Calculated properties

crystal & symmetry & functional & result \\
\hline
monoclinic Cs₂RbNpCl₆ (cesium rubidium neptunium chloride) & P2₁/c & r2SCAN+rVV10 & formation energy from the elements -2.42 eV atom⁻¹ \\
KMnPO4·H2O & Pmn21 & HSE06 & theoretical bandgap 5.10 eV \\